First-principles data

Within r2SCAN+rVV10, a surface Ni atom (bonded to 9 Ni, and to O and C of the adsorbate; 0.1 Å above the adsorbate-free surface's top heavy atom) beside the adsorbed product of the step CoCp(CO)2 → Co(C5H5)(CO)* + CO* on pristine Ni(111) (coverage 1.20 per nm²) (remark: the product may have lower forms) is found to have a Ni-Ni bond length (min) of 2.42 Å, a longest Ni–Ni bond length of 2.52 Å, a nickel–oxygen bond distance to the adsorbate of 2.03 Å and a nickel–carbon bond distance to the adsorbate of 2.17 Å.